Simulation summary

A surface O atom (bonded to 3 Hf, and to Ta of the adsorbate; 1.0 Å below the adsorbate-free surface's top heavy atom; one of 2 alike) beside reacted TaF5 (split into F4Ta (on Hf and O) and F (on Hf)) on bare m-HfO2(-111) surface (adsorbate coverage of 0.76 per nm²) was studied in PBEsol ΔSCF on r2SCAN+rVV10 geometries (remark: its lab check passed, but had no case like this; other products may be lower), where its O 1s core ionization energy (relative to the vacuum level of the surface with no adsorbate, calibrated using one experimental peak) equals 535.69 eV and its O 1s binding energy shift relative to the substrate peak equals 0.04 eV.